Computed values

rev-vdW-DF2 predicts that the reaction SiH3OC(CH3)(CHC(CH3)(O))* → acac* + SiH3* on Ir(100) (acac: acetylacetonate) (remark: this method missed its lab check; the path may rise further; it probably has a faster way to split; only an estimate, as no saddle converged; a reactant or product has no intact minimum; further bonds break past the saddle) has an apparent activation energy relative to the gas-phase reactant of -1.99 eV.
r2SCAN+rVV10//rev-vdW-DF2 gives the reaction Ru(C2H5)Cp(CO)2* → RuCp(CO)2* + C2H5* on Ru(0001) precovered with 5.0 C2H5 per nm² (1.59 nm² of surface per periodic cell) (remark: the same calculation in rev-vdW-DF2 missed its lab check on clean surfaces' barriers; the layer rearranges into a higher form than its reference, and a lower one may exist; the search may have missed a lower arrangement of the layer; any barrier to entering the layer is left out) an apparent activation energy relative to the gas-phase reactant of -0.87 eV.
r2SCAN+rVV10//rev-vdW-DF2 gives the reaction N2H4* → 2 NH2* on Mo(321) precovered with 10.8 F per nm² (1.11 nm² cell) (remark: the same calculation in rev-vdW-DF2 missed its lab check on clean surfaces' barriers; any barrier to entering the layer is left out) an apparent activation energy relative to the gas-phase reactant of -0.60 eV.
rev-vdW-DF2 gives the reaction AlCl3* → AlCl2* + Cl* on Al-terminated θ-CuAl2(001) precovered with 3.8 (Cp) per nm² (1.83 nm² of surface per periodic cell) (remark: this method missed its lab check on clean surfaces' barriers; the surface itself rearranges; the layer rearranges into a higher form than its reference, and a lower one may exist; the search may have missed a lower arrangement of the layer; any barrier to entering the layer is left out; only an estimate, as no saddle converged) an apparent activation energy relative to the gas-phase reactant of 0.13 eV.